Simulation summary

r2SCAN+D3(BJ)+SOC gives rhombohedral CaZnSi₂ in R-3m, #166 a ΔEf of -0.12 eV per atom. DFT-LDA predicts that CaTlN in P4/nmm has a ΔEf of -0.62 eV per atom.